Q: What does PBEsol give for ordered Mg0.75Zn0.25O(110) surface in P4/mmm, tetragonal (8.5 Å film)?
A: The surface energy is 0.94 J/m2.

Task: estimate the PET-OMAD-S (machine-learned potential) result for ordered SnSe0.5Te0.5(11-20) surface in R-3m, rhombohedral (8.7 Å film).
Answer: surface energy 0.30 J/m2